{"compound": "bare W(110)", "system": "reaction Hf(NMe2)4 → Hf(NMe2)3* + NMe2* (Hf(NMe2)4 = tetrakis(dimethylamido)hafnium) at a full inhibitor layer of butylphosphonic acid (bound by BuPO3H2 → PC4H10O3* + ½ H2; 5.4 per nm²), less one molecule per cell,, 1.48 nm² cell, gas at 10 Pa", "method": "transition-state theory on optB88-vdW//r²SCAN+rVV10", "remark": "not checked against measurements; from a constrained structure, not a true saddle; the final products' energy is unknown; the inhibitors move aside, over an unknown barrier; the reference layer relaxed to a lower form; with estimated vibrations", "log10(r_net / s⁻¹) per site at 150 °C, competing reactions neglected": -100.6, "log10(r_net / s⁻¹) per site at 250 °C, competing reactions neglected": -82.7, "log10(r_net / s⁻¹) per site at 350 °C, competing reactions neglected": -70.5}
{"compound": "Ru(0001), with a full layer of H in fcc hollows", "system": "intact adsorbed Hf(NMe2)4, coverage 0.99 per nm²", "method": "r²SCAN on r²SCAN+rVV10 geometries", "remark": "partly dissociated, with a bond stretched by over 18%; a bond of the surface opens", "work function with the adsorbate present [eV]": 3.69}
{"compound": "CO2 adsorbed on chlorinated monoclinic HfO2(-111), with 2.3 terminal Cl and 6.9 bridging Cl per nm²", "system": "coverage 0.76 per nm², intact", "method": "ωB97M-V//r²SCAN+rVV10", "remark": "not checked against measurements", "adsorption energy, negative when adsorption is favourable [eV]": -0.25}
{"compound": "otherwise bare Si₀.₅Ge₀.₅(001)-2×1 surface, biaxially strained by −2.0% to match the in-plane lattice of Si", "system": "reaction Ge2H5* → GeH2* + GeH3* (decomposition of an adsorbed fragment; the group's GeH3 moves to a surface Si atom that is two bonds from its site, and its Ge atom bonds to a surface Si atom that is bonded to its site) at the two atoms of one dimer (Si-Ge2H5 and Si-H), lateral cell area of 2.36 nm²", "method": "HSE06-D3(BJ)//r²SCAN+rVV10", "remark": "not checked against measurements; one random arrangement of the alloy", "E_rxn to the product, at the best site located [eV]": -0.56}